Computed values

| crystal | case | functional | remark | difference of the Ru 3d binding energy from that of gaseous RuO4 (the solid's counted from the Fermi level, and the gas's from the vacuum level) [eV] | core-level Ru 3d binding-energy shift (relative to the mean line inside the electrode) [eV] |
|---|---|---|---|---|---|
| amorphous HfO2 between Ru(0001) electrodes | Ru atom (bonded to 1 O at 2.42 Å and 9 Ru at 2.56 to 2.84 Å; in the electrode's outer plane) in a stack | LAK ΔSCF on r2SCAN geometries | atoms' shifts narrowly missed their lab check; one small model of the interface; the stack has a lower, rebuilt form | -15.64 | -0.40 |